Simulation summary

According to PBEsol on HSE06 geometries, a pair made of aluminum at the gallium position and cadmium at the gallium position in wurtzite GaN (charge 0, spin 1/2, about Cs symmetry, nucleus: Ga with 4 N at 1.94 to 1.95 Å, 1.95 Å from the atom with the most spin) has a quadrupole coupling eQVzz/h of ⁶⁹Ga of 8.06 MHz and a net spin on the atom (in its Voronoi cell) of 0.000 electrons.